Computed values

With r2SCAN on r2SCAN+rVV10 geometries, we obtain for a surface Al atom (bonded to 3 O, and to C of the adsorbate; 0.5 Å above the adsorbate-free surface's top heavy atom) beside reacted AlMe2(OiPr) (split into C4H10AlO (on Al and O) and CH3 (on Al)) on bare α-Al2O3(0001) (coverage 0.73 per nm²) (remark: other products may be lower) a ground-state Bader charge of Al of 2.44 e and a final-state partial charge on Al from Bader analysis, including the charge of the core hole of 2.81 e.